When an In atom (with a share of the trapped electrons; neighbours O at 2.09, 2.20, 2.20 and 2.46 Å; nearest metal In at 3.13 Å; 1.71 Å from the defect) at an O vacancy (charge 0; the missing O was bonded to 3 In and 1 Zn; nearest metals In at 1.7 Å, In at 2.2 Å, Zn at 2.3 Å, In at 2.7 Å and Zn at 3.4 Å) in amorphous oxide of In and Zn in the atomic ratio 2:1 is calculated with r²SCAN (remark: such values missed their lab check, which had only other elements; a learned potential made the glass; it may ionize in a larger cell), the indium-115 quadrupolar coupling C_Q is -238 MHz and the EFG asymmetry parameter η is 0.35.

When the aqueous equilibrium [WO2(C2HO4)(C2O4)(H2O)]⁻ + C2H2O4 ⇌ [WO(C2HO4)(C2O4)2(H2O)]⁻ + H2O (ligand, in any protonation state: oxalate) is calculated with r²SCAN-D4/SMD//B3LYP-D4 with 12 explicit outer waters (remark: not checked against measurements, and ωB97M-V/SMD's mean absolute error on binding constants is 2.5 log units; a species may have a lower form), the base-10 logarithm of the equilibrium constant at 25 °C is 1.0.

When randomly distributed Mo_Ti substitutional defects in titanium disilicide in Fddd (11.9 per 100 lattice sites, or 36% of the Ti sites) is calculated with GGA-PBEsol, the minimum Mo–Mo nearest-neighbor distance is 3.15 Å, the closest Mo···Ti contact is 3.12 Å, the closest Mo···Si contact is 2.52 Å, the minimum Ti–Ti nearest-neighbor distance is 3.11 Å, the closest Ti···Si contact is 2.51 Å and the minimum Si–Si nearest-neighbor distance is 2.47 Å.

We ran r²SCAN on HSE06 geometries on a Ca substitutional on Zr in monoclinic zirconia (charge -1, spin 1/2, about C1 symmetry, nucleus: Zr with 7 O at 2.05 to 2.26 Å, 4.77 Å from the atom with the most spin) (remark: this charge is never the stable one; the isotropic part lacks core polarization; in a test radical the isotropic part was over 25% off the all-electron value) and found that its Zr-91 spin-dipolar hyperfine constant A_dip (A∥ = A_iso + 2A_dip) is -1.08 MHz.

We ran r²SCAN on HSE06 geometries on an Au substitutional on Si in 3C-silicon carbide (3C polytype, charge +2, spin 1/2, about C3v symmetry, nucleus: C with 3 Si at 1.88 Å and 1 Au at 2.10 Å, with the most spin) (remark: in a test radical the isotropic part was over 25% off the all-electron value) and found that its ¹³C isotropic hyperfine parameter a_iso is 58.6 MHz and its ¹³C anisotropic hyperfine parameter b (A∥ = a + 2b) is 35.3 MHz.

We ran rev-vdW-DF2 on the Al(N(CH3)2)2(Me-amd) adsorbate on the (Al,Rh)-terminated RhAl(110) slab (Me-amd: N,N'-dimethylacetamidinate) (remark: this method missed its lab check on binding energies) and found that its adsorption free energy in the harmonic approximation at 300 °C and 10 Pa is -0.29 eV and its adsorption free energy in the harmonic approximation at 400 °C and 10 Pa is 0.09 eV.

We ran HSE on a La vacancy defect in rhombohedral perovskite lanthanum aluminate (net spin 4 μB at charge +1 and 3 μB at charge 0) (remark: the spin is unsure) and found that its donor level (1+/0) above Ev is 0.26 eV and its donor ionization energy (1+/0) is 5.21 eV.

We ran HSE06 on r²SCAN geometries on the F-43m InSb host with tin incorporated at 3.12% of the indium lattice positions (4.5×10²⁰ cm⁻³) (periodic array of neutral dopants, at the undoped r2SCAN+rVV10 lattice, no spin-orbit coupling) (remark: not checked against measurements) and found that its ratio of doped to pristine band group velocity at the Fermi level, with supercell folding corrected for is 1.08, its unfolded spectral weight at the Fermi level is 95 %, its Sn-derived fraction of the band at the Fermi level EF is 8.5 % and its percentage contribution of the replaced atom to the undoped band at the Fermi level is 1.7 %.

When the reaction Si-C + HBr → Si-Br + H-C of one molecule with one Si-C bond in a-SiC:H (42 at.% H, Si40C44H60) (at one 1.92 Å bond picked as typical, with the attacked Si bonded to 4 C, and the leaving C to 2 H and 2 Si at angles of 103°, 109° and 120° to the bond) is calculated with r²SCAN+rVV10 (remark: not checked against measurements; the glass is a bond-switching model), the encounter complex energy relative to the infinitely separated molecule and glass is 3.13 eV.

When N on P's site next to P on In's site in zinc-blende InP in F-43m (charge +1, spin 1/2, about C3v symmetry, nucleus: P with 3 P at 2.26 Å, part of the defect, 3.23 Å from the atom with the most spin) is calculated with HSE (remark: this charge is never the stable one), the spin-up minus spin-down electron count in the atom's Voronoi cell is 0.043 electrons, the s-orbital spin population in the atom's PAW sphere is 0.017 electrons and the local p-channel spin population (PAW-sphere projection) is 0.023 electrons.

When an ordered monolayer of the thiol C6H5F9S (R-SH → RS* + H*, R = 1H,1H,2H,2H-perfluorohexyl, H* on a surface anion) on bare SnO2(110) in the rutile structure is calculated with rev-vdW-DF2 (remark: this kind of calculation missed its lab check; sensitive to the slab's thickness), the grafting density giving the lowest per-molecule energy (of 1.86, 2.33 and 3.11) is 1.86 molecules/nm².

When the reaction O-H* + WCl6 → O-WCl5* + HCl (first ligand exchange) on α-cristobalite SiO2(101) with a single-silanol density of 4.9 nm⁻² (1.63 nm² cell) is calculated with transition-state theory on rev-vdW-DF2//r²SCAN+rVV10 (remark: r2SCAN+rVV10 missed its lab check on barriers; a lower path may exist), the log10 of the barrier-crossing rate in s⁻¹ per vacant site from the gas phase at 100 °C and 1 Torr is -5.6, the log10 of the barrier-crossing rate in s⁻¹ per vacant site from the gas phase at 200 °C and 1 Torr is -4.4, the log10 of the barrier-crossing rate in s⁻¹ per vacant site from the gas phase at 300 °C and 1 Torr is -3.6, the log10 of the barrier-crossing rate in s⁻¹ per vacant site from the gas phase at 400 °C and 1 Torr is -2.9, the lg(k/s⁻¹) for passage over the barrier from the adsorbed state at 100 °C is 0.5 and the lg(k/s⁻¹) for passage over the barrier from the adsorbed state at 200 °C is 2.8.

When the elementary step SiH2OC(CF3)(CHC(CF3)(O))* → SiHOC(CF3)(CHC(CF3)(O))* + H* over the Ir(100) slab is calculated with harmonic transition-state theory on rev-vdW-DF2 (remark: this method missed its lab check on barriers; no saddle was found on the path), the decadic logarithm of the forward rate coefficient in s⁻¹ at 200 °C is 12.1, the decadic logarithm of the forward rate coefficient in s⁻¹ at 300 °C is 12.4, the decadic logarithm of the forward rate coefficient in s⁻¹ at 400 °C is 12.6 and the base-10 logarithm of the per-site reverse rate constant in s⁻¹ at 300 °C and unit coverages is 1.2.

When a Ga vacancy defect next to a Zr substitutional on Ga in beta-gallium oxide in C2/m (on the Ga site with 4 O neighbours at a mean 1.84 Å and the Ga site with 4 O neighbours at a mean 1.84 Å, net spin 2 μB at charge 0 and 1 μB at charge -1) is calculated with HSE06 + one-dimensional multiphonon theory (remark: it has rearranged away from the named sites; one charge is never the lowest (negative U); the carrier changes its orbital on the way; from an extrapolated curve; such values missed their lab check badly, and real capture can be far faster), the direct multiphonon electron capture cross-section at 300 K, charge state 0 is 5e-18 cm², the direct multiphonon electron capture cross-section at 150 K, charge state 0 is 2.1e-18 cm², the direct multiphonon electron capture cross-section at 450 K, charge state 0 is 1.1e-17 cm², the direct multiphonon rate coefficient for electron capture at T = 300 K into the defect with initial charge q = 0 is 1.1e-10 cm³/s and the thermal activation energy of σn near 300 K, electron capture at q = 0 is 0.05 eV.

When the aqueous Si(OH)3-H + H2O reaction (Si–H cleavage assisted by NH3) (3 further explicit waters, etchant at 1 mol/L, associative path) is calculated with PBE0-D3(BJ)/SMD//B3LYP-D4 (remark: this method missed its lab check), the ΔG‡ at 25 °C (maximum rise in G from the reactants or any prior minimum) is 69.7 kJ/mol and the log10 k (Eyring, per bond, k in s⁻¹, 25 °C, 1 M etchant) is 0.6.

When an O atom (bonded to 1 In, 1 Ga and 1 Zn; 3.62 Å from the defect) at interstitial H (charge +1; as a hydroxyl; nearest metals Ga at 2.4 Å, Zn at 2.5 Å, In at 2.9 Å, Zn at 3.0 Å and Ga at 3.3 Å) in amorphous InGaZnO4 (cooled at 3 K/ps) is calculated with r²SCAN (remark: such values missed their lab check; a learned potential made the glass), the ¹⁷O quadrupolar coupling constant C_Q is 5.97 MHz and the EFG asymmetry parameter η is 0.35.